First-principles data

[HSE] V_O–F complex near the a-Al2O3/a-SiO2 interface, z = 0.6 Å into amorphous Al2O3, with z = 0 at interface 1 (remark: one site in one model; includes a wider rearrangement of the stack; not checked against measurements): fluorine binding energy with respect to interstitial F 4.7 Å into amorphous SiO2 (positive = bound), Fermi level at the conduction-band minimum of amorphous Al2O3 = 0.73 eV